Crystal, Symmetry, System, Method, Remark, Result
a-In–Ga–Zn–O with cation ratio In:Ga:Zn = 2:1:2, -, "O atom (neighbours Zn at 1.91 Å (which has 4 O), In at 2.14 Å (5 O), In at 2.21 Å (6 O), Zn at 2.24 Å (5 O)), pristine, quenched model 2", HSE06 ΔSCF on r2SCAN geometries, not checked against measurements; a learned potential made the glass, O 1s core-level binding energy shift relative to the O average in the defect-free film -0.47 eV
amorphous In-Zn oxide (In:Zn = 1:1), -, "O atom (bonded to 3 Zn; to 1 In and 3 Zn without the defect; 3.03 Å from the defect) at an O vacancy (charge 0; the missing O was bonded to 3 In and 1 Zn; nearest metals Zn at 1.8 Å, In at 2.0 Å, In at 2.5 Å, In at 2.7 Å and Zn at 2.8 Å)", HSE06 on r2SCAN geometries, such values missed their lab check; a learned potential made the glass, nuclear quadrupole coupling constant C_Q of ¹⁷O 2.42 MHz
surface reaction AlHCl₂* → AlHCl* + Cl* on the Al-terminated γ-TiAl(110) surface, -, -, r2SCAN+rVV10//rev-vdW-DF2, the same calculation in rev-vdW-DF2 missed its lab check; the slab's lower magnetic state isn't used, activation energy from the adsorbed reactant 0.44 eV; energy of the activated complex relative to the reactant in the gas phase -1.73 eV
Lu₂Ni₁₂As₇, P-6, r2SCAN-optimized geometry, r2SCAN + Boltzmann transport with a constant mean free path, not checked against measurements, "transverse orbital magnetoresistance Δρ/ρ at Bλ = 100 T nm (averaged over three axes) 2.6 %; transverse orbital magnetoresistance Δρ/ρ at Bλ = 1000 T nm (averaged over three axes) 83 %; orbital contribution to the longitudinal magnetoresistance at Bλ = 100 T nm, averaged over x, y and z 1.3 %; orbital contribution to the longitudinal magnetoresistance at Bλ = 1000 T nm, averaged over x, y and z 23 %"